wurtzite ZnO, S–vacancy defect pair (S_O–V_Zn), charge +1, spin 1/2, about C1 symmetry, nucleus: Zn with 3 O at 1.95 to 1.96 Å and 1 S at 2.42 Å, 2.42 Å from the atom with the most spin / HSE06 (remark: the isotropic part lacks core polarization) / isotropic hyperfine coupling constant of ⁶⁷Zn -8.52 MHz / ⁶⁷Zn anisotropic hyperfine constant b (A∥ = a + 2b) 0.83 MHz